PBEsol run on SnSc3S2 [C2/m] finished: density of states within about 0.4 eV of the Fermi level = 0.564 states/eV per atom
HSE06 run on Bi2In8Au (100) surface [C2/m], film 8.5 angstroms in thickness finished: theoretical band gap = 0.00 eV
N12 run on Ni2VTiSi4 [I4/mmm] (remark: doubtful: it includes the strain energy of another functional's geometry) finished: formation energy = -0.65 eV/atom
r2SCAN run on BaMoFeP2 [I-4m2], (100) surface, 5.8 Å film finished: work function = 3.55 eV
optB88-vdW run on PtAu2 [I4/mmm] finished: density of states within about 0.4 eV of the Fermi level = 0.489 states/eV per atom
PBEsol run on Ni9Pt2Mn (0001) surface [P-3m1], film 18.6 angstroms in thickness finished: density of states within about 0.2 eV of the Fermi level = 1.356 states/eV per atom, largest spin moment on one atom = 3.382 μB
PBEsol run on SnAu2Ba2 (010) surface [Immm], film 9.6 angstroms in thickness finished: work function = 3.40 eV
HSE06 run on K2PbSeTe [P21/m], (010) surface, 13.5 Å film finished: theoretical smallest direct gap = 1.829 eV
HSE06 run on WUB4 [Cmmm] finished: density of states within about 0.4 eV of the Fermi level = 0.261 states/eV per atom, spin polarisation near the Fermi level = -8.98 %
HSE06 run on YSr4Se5 [I4/m], Zr at the Sr position, 1 out of 16 finished: density of states within about 0.4 eV of the Fermi level = 0.181 states/eV per atom
PBEsol+SOC run on FeLa2LiO6 [R-3], Pd at the Fe position, 1 out of 4 (remark: not the ground state; doubtful: the moment doesn't fit the electron count, so bands are partly filled on this k-mesh) finished: net spin moment of the cell = 9.79 μB, largest spin moment on one atom = 2.276 μB, largest orbital moment on one atom, in size = 0.012 μB
PBEsol run on cinnabar (mercury sulfide), W at the Hg position, 1 out of 12 (remark: doubtful: it includes the strain energy of another functional's geometry) finished: substitution energy = 1.50 eV
PBEsol run on Ni4Pt4PdCo4 [I4/m] finished: volume = 12.3 Å³/atom
r2SCAN+rVV10 run on MnSe [I-4m2] finished: largest spin moment on one atom = 4.359 μB
HSE06 run on Zn4CdSeTe4 (11-20) surface [R3m], film 4.3 angstroms in thickness finished: ionization energy = 6.02 eV
HSE06 run on Ca2BaP2 (10-11) surface [P-3m1], film 7.2 angstroms in thickness finished: surface energy = 0.47 J/m2
HSEsol run on HgK2Cl4 (001) surface [C2/m], film 20.6 angstroms in thickness finished: electron affinity = 2.92 eV
PBEsol run on CdK2Cs2P2 (11-20) surface [R-3m], film 5.8 angstroms in thickness finished: ionization energy = 2.05 eV
LDA run on RbC2O2 [P-1], N substituting for C, 1 in 12 finished: theoretical gap between filled and empty levels = 0.551 eV
PBEsol run on Fe13Ge3 [Pm-3m], Be at the Fe position (site 1 of 4), 1 out of 26 (remark: doubtful: two programs disagree under PBEsol) finished: net spin moment of the cell = 47.52 μB
HSE06 run on AlGa3Ca [I4mm], Ge at the Al position, 1 out of 9 finished: density of states within about 0.4 eV of the Fermi level = 0.207 states/eV per atom
HSE06 run on CuPt8 [I4/mmm], Ni at the Pt position (next to 2 Cu and 10 Pt), 12.5% Ni-doped finished: density of states within about 0.4 eV of the Fermi level = 0.596 states/eV per atom, spin polarisation near the Fermi level = -6.42 %, largest spin moment on one atom = 1.451 μB
HSE12s run on Cr3Si-type trimolybdenum silicide finished: density of states within about 0.4 eV of the Fermi level = 0.387 states/eV per atom
HSE06 run on rock-salt KBr [Fm-3m], Na substituting for K, 1 in 16 finished: theoretical widest gap near the Fermi level = 5.488 eV, theoretical gap between filled and empty levels = 5.488 eV; vs observed: undoped KBr (Fm-3m): band gap 7.4 eV